DFT results

## Pb5Au2O8 (I4/mmm)
AM05 results
calculated band-gap energy: 0.00 eV